Simulation summary

Calculations on Me2NGeCl3 (T = 400 °C) with B3LYP-D3(BJ) yield a reaction energy on oxide of -0.24 eV.
With r2SCAN, we obtain for triclinic Zn26YbOS26 [P1, no. 1] a magnetic moment of 0.0 μB per atom.
With PET-MAD, we obtain for a (11-21)-oriented surface of hexagonal Sn3Pt2IrY3 [P-62m, no. 189] an adsorption energy of whole CH4 by a learned potential, which relaxed the structures of -0.32 eV and an energy of CH4's fragments side by side by a learned potential, which relaxed the structures of -0.29 eV.
Calculations on Sb3TeI7 [P3m1] with r2SCAN+D4 yield a density of 5.16 g/cm³ and an energy above competing phases of 6 meV/atom.
Calculations on hexagonal Ir3ThB2 [P6/mmm, no. 191] with r2SCAN+rVV10 yield a density of 16.62 g/cm³, a cohesive energy of 7.70 eV/atom and a states at Fermi level of 0.304 per eV per atom.
Calculations on hexagonal Ag3Pt2Cs [P6/mmm, no. 191] with PBE yield a calculated band gap of 0.0 eV.
Calculations on orthorhombic InBaRbTe3 [Cmcm, no. 63] with HSE06 yield a calculated least direct gap of 1.39 eV.
With r2SCAN, against HSE06's band edges, we obtain for Tl incorporated on the Pb sublattice in alpha-lead orthovanadate a defect's donor level, below the conduction-band bottom of 3.01 eV, a defect's acceptor level, above the valence-band top of 1.07 eV and a defect's deepest level, from the nearer band edge of 1.07 eV.
Calculations on a (210)-oriented surface of orthorhombic PbAuCa [Pnma, no. 62] with r2SCAN yield a surface energy of 0.7 J/m².
Calculations on tetragonal Ni2CsAs2 [I4/mmm, no. 139] with r2SCAN yield a volume of 23 Å³ per atom.
With PBEsol, we obtain for the cation-first InAs/Al3InSb4 interface with Al3InSb4 under −1% strain a size of the barrier's strain of 1.62 %.
Calculations on anhydrite (calcium sulfate) [Cmcm, no. 63] with DD-r2SCANH yield a calculated band gap of 10.6 eV.
Calculations on CN|Si1Ge1Si1|F at −1.2% strain with 20×10¹² electrons per cm² with our DFT code (LDA, charged gate) yield a gate voltage of -1.86 V and a capacitance-equivalent thickness of 1.69 nm.
With VASP (PBEsol), we obtain for Zn-doped GaSb (10^20.15 cm⁻³) grown at 700 °C with an anion share of 1 (remark: in holes, at the solubility limit) a log10 of the doping limit per cm³ of 20.81.
Calculations on rhombohedral Ni4NdCa3 [R-3m, no. 166] with r2SCAN yield a density of 4.19 g/cm³ and a states at Fermi level of 0.57 per eV per atom.
Calculations on monoclinic SnGa2O4Cl2 [C2/m, no. 12] with r2SCAN+rVV10, averaged at 300 K yield a mean hole mass of 1.20 mₑ.
With PBE, we obtain for a (211)-oriented surface of tetragonal AlTh2 [I4/mcm, no. 140] a work function of 3.5 eV.
Calculations on cubic HgPd3H [Pm-3m, no. 221] with r2SCAN+rVV10 yield a formation energy of -0.2 eV per atom.
Calculations on tetragonal Al8Cu4Sm [I4/mmm, no. 139] with BEEF-vdW yield a density of 5.08 g/cm³ and a states at Fermi level of 0.26 per eV per atom.
With PBEsol, we obtain for tetragonal PaGaTe [I4/mmm, no. 139] a formation energy of -0.6 eV per atom.
Calculations on monoclinic SnLuKO4 [P21/c, no. 14] with r2SCAN+rVV10 yield a calculated band gap of 2.9 eV.
With effective-mass theory with HSE06 parameters and dopant level, we obtain for Ge-doped GaAs (1.5×10¹⁴ cm⁻³) under +0.6% strain a binding energy of 25.9 meV and a rms radius of 3.67 nm.
With HSE06, we obtain for trigonal CdYNaF6 [P3, no. 143] a calculated least direct gap of 7.68 eV.
Calculations on trigonal Ta2N2Se [P-3m1, no. 164] with r2SCAN+rVV10 yield a magnetic moment of 0.0 μB per atom.